the (100) monoclinic TaNi₅ surface (C2/m, no. 12) (3.8 Å slab) was studied in DFT (r2SCAN), where its average DOS within approximately ±0.2 eV of the Fermi level equals 1.452 states/eV per atom. Within SCAN, the (001) monoclinic ordered Zr₀.₅Ti₀.₅O₂ surface (P2₁, no. 4) (5.1 Å slab) (remark: doubtful: it includes the strain energy of another functional's geometry) is found to have a surface energy of 2.5 J/m2.